At the r²SCAN+rVV10 level, a neutral S vacancy (site 7 of 8) in Hg3Zn5S8 in Pm (32-atom cell, from the pure elements) shows a defect formation energy of 2.5 eV.

At the DFT-PBEsol level, Ba₃Se₃SrTe in Immm, No. 71 shows a volume of 36 Å³/atom.